Simulation summary

We ran DFT-r2SCAN on a Cu substitutional on Pt in SnPtMg₂ (P4/mmm) (1 in 8) and found that its length of lattice vector a is 3.168 Å, its lattice constant c is 7.685 Å, its average distance from the impurity site to the 8 nearest atoms is 2.731 Å and its per-atom volume change ΔV/V_0 is 0.276 %.